Computed values

- TiZr4WN6 in P4mm: r2SCAN density of states within about 0.4 eV of the Fermi energy 0.425 states/eV per atom
- Sc2Y2Se3S in Pm: PBEsol density of states within about 0.4 eV of the Fermi energy 0.381 states/eV per atom, GH 54.63 GPa, E_Hill 136.7 GPa, highest Γ-point phonon frequency of the simulation cell 334.7 cm^-1, energy of mixing ΔE_mix (reference states: YScSe2 and YScS2, both in space group R3m) -16.75 meV/atom, Voigt-Reuss-Hill Poisson ratio ν_VRH 0.251
- IrMn in Pmma: PBEsol+SOC density of states within about 0.4 eV of the Fermi energy 0.805 states/eV per atom, maximum local spin moment 1.628 μB, magnitude of the largest atomic orbital magnetic moment 0.096 μB
- Sc4SiGe3 in Cm: PBEsol density of states within about 0.4 eV of the Fermi energy 0.514 states/eV per atom, GH 66.52 GPa, E_Hill 163.6 GPa, highest Γ-point phonon frequency of the simulation cell 342.5 cm^-1, energy of mixing ΔE_mix (reference states: ScSi and ScGe, both in space group Cmcm) 4.388 meV/atom, Voigt-Reuss-Hill Poisson ratio ν_VRH 0.230
- Mo2TiSiC2 in P63/mmc: HSE06 density of states within about 0.4 eV of the Fermi energy 0.414 states/eV per atom
- MnTi7Ge4 in C2/m, +1.6% biaxial strain parallel to (001), zero out-of-plane strain: LDA density of states within about 0.4 eV of the Fermi energy 0.760 states/eV per atom
- InY2N in C2/m: SOGGA density of states within about 0.4 eV of the Fermi energy 0.583 states/eV per atom
- SnIrTe4 in P-1: r2SCAN density of states within about 0.4 eV of the Fermi energy 0.427 states/eV per atom
- In3AlN2SbP in Cm: r2SCAN density of states within about 0.4 eV of the Fermi energy 0.083 states/eV per atom, GH 32.84 GPa, E_Hill 87.00 GPa, highest Γ-point phonon frequency of the simulation cell 660.9 cm^-1, Voigt-Reuss-Hill Poisson ratio ν_VRH 0.325, longitudinal sound velocity vl (polycrystalline) 4.782 km/s
- AlCd3B8 in P6/mmm: PBEsol density of states within about 0.4 eV of the Fermi energy 0.195 states/eV per atom
- ReVZr2 in R-3m: r2SCAN density of states within about 0.4 eV of the Fermi energy 0.605 states/eV per atom, GH 68.56 GPa, E_Hill 179.2 GPa, c11 243.3 GPa, c12 111.0 GPa, c13 111.0 GPa
- AlFe2 in I4/mmm: HSE06 (remark: doubtful: it relaxed to a cell whose proportions differ from the given one's by over 8%) density of states within about 0.4 eV of the Fermi energy 0.262 states/eV per atom, electron spin polarization in an energy window around EF -14.70 %, maximum local spin moment 2.962 μB